Calculated properties

compound, case, functional, remark, ¹¹⁵In NQCC (C_Q) [MHz], quadrupolar asymmetry parameter ηQ
amorphous InGaZnO4, "In atom (bonded to 6 O at 2.07 to 2.22 Å), defect-free, quenched sample 6", r2SCAN meta-GGA, "such values missed their lab check, which had only other elements; a learned potential made the glass", 168, 0.82